## self-supporting (001)-cut sheet of tetragonal anatase (I41/amd) TiO2 made up of 6 layers of cations, (2×2) cell, NH-for-O substitution at a coverage of 3 per 57 Å² on each side
r2SCAN+rVV10 results
remark: not checked against measurements
percent change in the distance between cation planes 1 and 2 with respect to the bulk (counting inward from each surface and averaging the two): -3.3 %
percent change in the distance between cation planes 2 and 3 with respect to the bulk (counting inward from each surface and averaging the two): -0.2 %
percent change in the distance between cation planes 3 and 4 with respect to the bulk (counting inward from each surface and averaging the two): 0.2 %

## isolated slab with 8 metal-atom layers built from bulk P42/nmc ZrO2 in the (112) orientation, Miller indices referred to a 3.6 × 3.6 × 5.2 Å cell, 3 H2O adsorbed per 37 Å² surface cell on each side
r2SCAN+rVV10 results
remark: not checked against measurements; it may have no barrier to the lower form; only metastable
percent change in the distance between cation planes 1 and 2 with respect to the bulk (counting inward from each surface and averaging the two): -6.3 %
percent change in the distance between cation planes 2 and 3 with respect to the bulk (counting inward from each surface and averaging the two): 5.5 %
percent change in the distance between cation planes 3 and 4 with respect to the bulk (counting inward from each surface and averaging the two): -1.6 %
percent change in the distance between cation planes 4 and 5 with respect to the bulk (counting inward from each surface and averaging the two): 2.0 %

## substrate-free Hf0.5Zr0.5O2 film with a thickness of 8 cation layers, cut parallel to the (011) plane of the polar Pca21 crystal, polar axis ∥ c, alternating Hf/Zr planes, 1 × (O → 2 F) per face per 37 Å², +/− faces from as-cut P
r2SCAN+rVV10 results
remark: not checked against measurements; the film left that phase as it relaxed, and what it became depends on the search
cation interlayer relaxation Δd_1,2 vs. bulk (counted from the P+ surface): -17.1 %
cation interlayer relaxation Δd_2,3 vs. bulk (counted from the P+ surface): 10.5 %
cation interlayer relaxation Δd_3,4 vs. bulk (counted from the P+ surface): -4.8 %
cation interlayer relaxation Δd_4,5 vs. bulk (counted from the P+ surface): 8.2 %
cation interlayer relaxation Δd_5,6 vs. bulk (counted from the P+ surface): -1.3 %
cation interlayer relaxation Δd_6,7 vs. bulk (counted from the P+ surface): 8.8 %

## unsupported 2-cation-layer HfO2 (111) slab cleaved from the monoclinic P21/c phase, lateral cell dimensions optimized, as-cut areas used, no adsorbates
r2SCAN+rVV10 results
remark: this method missed its lab check; the film left that phase as it relaxed, and what it became depends on the search
percent change in the distance between cation planes 1 and 2 with respect to the bulk (counting inward from each surface and averaging the two): 8.5 %

## substrate-free alpha-Al2O3 film (R-3c corundum) with (11-20) orientation and 6 layers of cations, indices based on a 4.8 × 4.8 × 13.0 Å unit cell, F substituted for 2 O per 36 Å² on each face, 2 F per O removed
r2SCAN+rVV10 results
remark: not checked against measurements
percent change in the distance between cation planes 1 and 2 with respect to the bulk (counting inward from each surface and averaging the two): 0.6 %
percent change in the distance between cation planes 2 and 3 with respect to the bulk (counting inward from each surface and averaging the two): 0.0 %
percent change in the distance between cation planes 3 and 4 with respect to the bulk (counting inward from each surface and averaging the two): 0.1 %

## free-standing (110) film of 7 cation layers cut from zinc blende (F-43m) ZnO, indices based on a 4.5 × 4.5 × 4.5 Å unit cell, bare surfaces
r2SCAN+rVV10 results
remark: this method missed its lab check
percent change in the distance between cation planes 1 and 2 with respect to the bulk (counting inward from each surface and averaging the two): -17.2 %
percent change in the distance between cation planes 2 and 3 with respect to the bulk (counting inward from each surface and averaging the two): 4.1 %
percent change in the distance between cation planes 3 and 4 with respect to the bulk (counting inward from each surface and averaging the two): -1.1 %

## free-standing (110) film of 12 cation layers cut from zinc blende (F-43m) AlN, indices based on a 4.4 × 4.4 × 4.4 Å unit cell, bare surfaces
r2SCAN+rVV10 results
remark: this method missed its lab check
percent change in the distance between cation planes 1 and 2 with respect to the bulk (counting inward from each surface and averaging the two): -15.5 %
percent change in the distance between cation planes 2 and 3 with respect to the bulk (counting inward from each surface and averaging the two): 3.9 %
percent change in the distance between cation planes 3 and 4 with respect to the bulk (counting inward from each surface and averaging the two): -1.0 %
percent change in the distance between cation planes 4 and 5 with respect to the bulk (counting inward from each surface and averaging the two): 0.4 %
percent change in the distance between cation planes 5 and 6 with respect to the bulk (counting inward from each surface and averaging the two): -0.1 %
percent change in the distance between cation planes 6 and 7 with respect to the bulk (counting inward from each surface and averaging the two): 0.1 %

## free-standing wz-GaN(0001) (bulk space group P6_3mc, thickness of 3 cation layers), (2×2) cell, OH⁻(ads) on the (+) face, H⁺(ads) on the (−) face, 3 of each per 35 Å²
r2SCAN+rVV10 results
remark: not checked against measurements
cation interlayer relaxation Δd_1,2 vs. bulk (counted from the P+ surface): -0.1 %
cation interlayer relaxation Δd_2,3 vs. bulk (counted from the P+ surface): 0.2 %